According to PET-OMAD-S (machine-learned potential), Mg₅Cd intermetallic in #38 has an E_form of -0.04 eV per atom. According to TM, AgInSeTe in R3m (remark: doubtful) has a mean carrier speed at the Fermi energy of 3.363 10⁵ m/s. According to DFT (r2SCAN), InCuSn₈ intermetallic in #21 has an E_form of 0.16 eV per atom. At the DFT (r2SCAN) level, FeBaSbO₆ in #149 (no spin) shows a ΔE relative to the FM-initialized calculation of 1727 meV per Fe atom. At the BEEF-vdW level, calcium manganese chloride (Ca₂MnCl₆) in #148 shows an E_form of -2.15 eV per atom. At the mBEEF level, rubidium silver holmium fluoride (Rb₂AgHoF₆) in #123 (remark: doubtful: it includes the strain energy of another functional's geometry) shows an E_form of -3.12 eV per atom. According to DFT (PBEsol), ZnSiO₃ in #38 has a calculated density of 3.598 g/cm3, a mean nearest-neighbour (NN) spacing of 1.706 Å, an a-axis length of 2.890 Å, a cell parameter along the b axis of 5.430 Å, a unit cell dimension c of 8.321 Å and an avg. NN distance at the Si site (4 neighbors) of 1.659 Å. Experiment gives ZnSiO3 (amorphous) a density of 3.86 g/cm³ (glass). According to DFT (r2SCAN), silver zinc gallium sulfide (Ag₂ZnGa₂S₅) in #8 (on the lattice of Ag2ZnIn2S5) has a mean nearest-neighbour (NN) spacing of 2.392 Å and an avg. NN distance at the Ga site (4 neighbors) of 2.368 Å. According to DFT (r2SCAN), Na2InBO4 in I-4 has an E_form of -2.05 eV per atom. According to SevenNet-0 (machine-learned potential), Cs2Ag3I2Br3 in C2/m (remark: without LO-TO splitting) has a highest Γ-point phonon frequency of 129 1/cm. According to DFT-LDA, CrRh₃ intermetallic in #221 has a magnetic moment of 0.29 μ_B/atom. According to DFT (PBEsol), PtCu3 in Pm-3m (+1% biaxial strain in the (110) plane) (remark: doubtful) has a mean carrier speed at the Fermi energy of 5.012 10⁵ m/s. At the DFT (r2SCAN) level, MoReIrGe in F-43m shows a mean atomic volume of 14.8 Å³ per atom. At the PET-OMat-S (machine-learned potential) level, cubic Pb2ScNbO6 in Fm-3m shows a mean atomic volume of 13.9 Å³ per atom. According to DFT (r2SCAN), niobium molybdenum nitride (NbMoN₂) in #166 (at 9 GPa) has an a-axis length of 3.111 Å, a unit cell dimension c of 14.56 Å, a calculated density of 8.848 g/cm3, a mean nearest-neighbour (NN) spacing of 2.167 Å, a shortest center-to-vertex distance in the Mo coordination polyhedron of 2.170 Å and a maximum distance from Mo to its first-shell neighbors of 2.170 Å. According to PET-OMat-S (machine-learned potential), NiCu₄Al₅ intermetallic in #156 has an E_form of -0.13 eV per atom.